According to MACE-MPA-0 (machine-learned potential), ScMg4Ca [P-6m2] has an elastic tensor component C44 of 15.71 GPa. According to DFT (LDA), LiNaAs2Se4 [Cm] (-2% uniaxial deformation along [010]) has a calculated bandgap of 0.56 eV. At the DFT-PBEsol level, LuYF6 [P2/m] shows a bulk elastic modulus of 88 GPa. According to GFN1-xTB (tight binding), ReMo2NbS8 [Imm2] (remark: doubtful: it relaxed to a cell whose proportions differ from the given one's by over 8%) has a volume of 16.7 A^3/atom. At the PET-MAD-S 1.6 (machine-learned potential) level, BiSnInAg9 [P3m1] (+2% equibiaxial strain in (0001)) shows a strain energy of 3.903 meV atom⁻¹ and a mean in-plane stress (negative in compression) of 1.529 GPa. At the PET-OMAD-S (machine-learned potential) level, Ni3Pd2PtSi3 [Amm2] (+1.6% equibiaxial strain in (010), other strain components zero) shows a strain energy of 8.386 meV atom⁻¹ and a mean in-plane stress (negative in compression) of 6.481 GPa. At the PET-MAD-S 1.6 (machine-learned potential) level, GeSi5 [I-4m2] (-1% equibiaxial strain in (110)) (remark: without LO-TO splitting) shows a highest phonon wavenumber at q = 0 (without LO–TO splitting) of 505 cm⁻¹. At the DFT-PBEsol level, BAl2AsSb2 [Cm] (remark: without LO-TO splitting) shows a highest phonon wavenumber at q = 0 (without LO–TO splitting) of 583 cm⁻¹. According to PET-OMAD-S (machine-learned potential), InBP2 [P3m1] has an elastic tensor component C44 of 44.46 GPa. At the SCAN level, tetragonal zirconium trialuminide (at p = 5 GPa) shows a calculated bandgap of 0.00 eV. Measurements on ZrAl3 (tetragonal, I4/mmm) at ambient pressure find a band gap of 0 eV (a metal, no gap). At the DFT-PBE level, CoCrMo3Hf9 [P63/mmc] shows a ΔEf of -0.15 eV/atom. According to DFT (LDA), Fe3Co3Pb2C2 [P-4m2] has a calculated bandgap of 0.00 eV.